- a-InGaZnO4 at a low density of 5.24 g/cm³, O atom (bonded to 2 In, 1 Ga and 1 Zn; 3.96 Å from the defect) at interstitial H (charge +1; as a hydroxyl; nearest metals Zn at 2.4 Å, In at 2.5 Å, In at 2.7 Å, In at 2.7 Å and Zn at 3.6 Å): LAK on r²SCAN geometries (remark: such values missed their lab check; a learned potential made the glass) quadrupole coupling C_Q of ¹⁷O 2.29 MHz
- Si dangling bond (backed by two N and one O) with added H near the interface of SiO2 on Si3N4, d_int = 0.7 Å (in a-Si3N4, from interface #2): HISS (remark: one site in one model; shallow levels aren't counted; a lower structure may be missing) stable charge across the gap of amorphous Si3N4 0.00 e
- Si–H oxidation in Si(GeH3)(SiH3)2–H (SiGe cluster model) by H2O2(aq), microsolvated by 3 additional waters, 1 mol/L etchant, concerted oxidation: ωB97M-V/SMD//B3LYP-D4 (remark: this method missed its lab check; probably too high, as this functional overestimates saddles with a long O-O bond) electronic energy of the transition state relative to the separated reactants (Si-O forms, H-O forms, Si-H breaks, O-O breaks and 4 H transfers) 139.4 kJ/mol
- isolated neutral Li–Hg atom pair, pair energy minus the sum of the isolated-atom energies, lowest state found: scalar-relativistic PBE0 (remark: not checked against measurements) interaction energy (0.4 Å apart) 765.4 eV, interaction energy (0.45 Å apart) 551.6 eV, interaction energy (0.5 Å apart) 406.6 eV, interaction energy (0.6 Å apart) 234.7 eV, interaction energy (0.7 Å apart) 143.8 eV, interaction energy (0.8 Å apart) 91.33 eV